{"formula": "Pd2Te3", "sg": "R-3c, No. 167", "xc": "r2SCAN+rVV10", "σ_abs/V for a small spherical nanoparticle in water at λ = 400–700 nm [μm²/μm³]": 18, "σ_abs/V for a small spherical nanoparticle in water at λ = 700–1350 nm [μm²/μm³]": 5.4}
{"formula": "Sc4Zn3Sn", "sg": "R-3m", "xc": "r²SCAN", "σ_abs/V for a small spherical nanoparticle in water at λ = 400–700 nm [μm²/μm³]": 16, "σ_abs/V for a small spherical nanoparticle in water at λ = 700–1350 nm [μm²/μm³]": 4.1}
{"formula": "Mg2Pd3Sc3", "sg": "P63/mcm, No. 193", "xc": "r²SCAN", "σ_abs/V for a small spherical nanoparticle in water at λ = 400–700 nm [μm²/μm³]": 25, "σ_abs/V for a small spherical nanoparticle in water at λ = 700–1350 nm [μm²/μm³]": 4.4}
{"formula": "RhIrCu", "sg": "P63mc", "xc": "r²SCAN", "σ_abs/V for a small spherical nanoparticle in water at λ = 400–700 nm [μm²/μm³]": 10, "σ_abs/V for a small spherical nanoparticle in water at λ = 700–1350 nm [μm²/μm³]": 1.9}
{"formula": "C14 Laves phase Ru2Sm", "xc": "r²SCAN", "σ_abs/V for a small spherical nanoparticle in water at λ = 400–700 nm [μm²/μm³]": 10, "σ_abs/V for a small spherical nanoparticle in water at λ = 700–1350 nm [μm²/μm³]": 3.1}
{"formula": "Mg2Zr2Zn15", "sg": "R-3m", "xc": "r²SCAN", "σ_abs/V for a small spherical nanoparticle in water at λ = 400–700 nm [μm²/μm³]": 8.8, "σ_abs/V for a small spherical nanoparticle in water at λ = 700–1350 nm [μm²/μm³]": 4.0}
{"formula": "Cu2Ni5Zn", "sg": "I4/mmm, No. 139", "xc": "r²SCAN", "σ_abs/V for a small spherical nanoparticle in water at λ = 400–700 nm [μm²/μm³]": 19, "σ_abs/V for a small spherical nanoparticle in water at λ = 700–1350 nm [μm²/μm³]": 3.6}
{"formula": "Al16Ni3Zr4", "sg": "P4/mmm, No. 123", "xc": "r²SCAN", "σ_abs/V for a small spherical nanoparticle in water at λ = 400–700 nm [μm²/μm³]": 14, "σ_abs/V for a small spherical nanoparticle in water at λ = 700–1350 nm [μm²/μm³]": 5.4}
{"formula": "Au2BaSn", "sg": "R-3m, No. 166", "xc": "r²SCAN", "σ_abs/V for a small spherical nanoparticle in water at λ = 400–700 nm [μm²/μm³]": 26, "σ_abs/V for a small spherical nanoparticle in water at λ = 700–1350 nm [μm²/μm³]": 3.5}
{"formula": "Sb3Se2TeY6", "sg": "C2/m, No. 12", "xc": "r2SCAN+rVV10", "σ_abs/V for a small spherical nanoparticle in water at λ = 400–700 nm [μm²/μm³]": 12, "σ_abs/V for a small spherical nanoparticle in water at λ = 700–1350 nm [μm²/μm³]": 18}
{"formula": "Ir5Mo4V", "sg": "P4/mmm, No. 123", "xc": "r²SCAN", "σ_abs/V for a small spherical nanoparticle in water at λ = 400–700 nm [μm²/μm³]": 7.7, "σ_abs/V for a small spherical nanoparticle in water at λ = 700–1350 nm [μm²/μm³]": 3.6}
{"formula": "ordered YAuGe0.5Si0.5", "sg": "P-6m2, No. 187", "xc": "r²SCAN", "σ_abs/V for a small spherical nanoparticle in water at λ = 400–700 nm [μm²/μm³]": 20, "σ_abs/V for a small spherical nanoparticle in water at λ = 700–1350 nm [μm²/μm³]": 5.5}
{"formula": "CaMgRh2Ge2", "sg": "P4mm", "xc": "r²SCAN", "σ_abs/V for a small spherical nanoparticle in water at λ = 400–700 nm [μm²/μm³]": 17, "σ_abs/V for a small spherical nanoparticle in water at λ = 700–1350 nm [μm²/μm³]": 6.8}
{"formula": "MoPd2Pt3", "sg": "Cmmm, No. 65", "xc": "r²SCAN", "σ_abs/V for a small spherical nanoparticle in water at λ = 400–700 nm [μm²/μm³]": 7.9, "σ_abs/V for a small spherical nanoparticle in water at λ = 700–1350 nm [μm²/μm³]": 2.5}
{"formula": "Cu2O4Sb2Se2Zr", "sg": "I4/mmm, No. 139", "xc": "r²SCAN", "σ_abs/V for a small spherical nanoparticle in water at λ = 400–700 nm [μm²/μm³]": 9.2, "σ_abs/V for a small spherical nanoparticle in water at λ = 700–1350 nm [μm²/μm³]": 3.2}
{"formula": "Al5CuPd4", "sg": "P4/mmm, No. 123", "xc": "r²SCAN", "σ_abs/V for a small spherical nanoparticle in water at λ = 400–700 nm [μm²/μm³]": 26, "σ_abs/V for a small spherical nanoparticle in water at λ = 700–1350 nm [μm²/μm³]": 3.4}